DFT results

- S at the asymmetric 35.4° grain boundary (1 -4 1)/(-11 -4 5) (Σ27) in L12 Al3Sc, lowest arrangement found, 1.88 solute atoms per nm²: PBEsol (remark: not checked against measurements; the solute changed the boundary's structure; counted from an added atom in the bulk, though it's lower there on a host's site; a lower structure may exist) segregation energy from an interstitial site in bulk Al3Sc (negative if bound) (mean per solute atom) -3.60 eV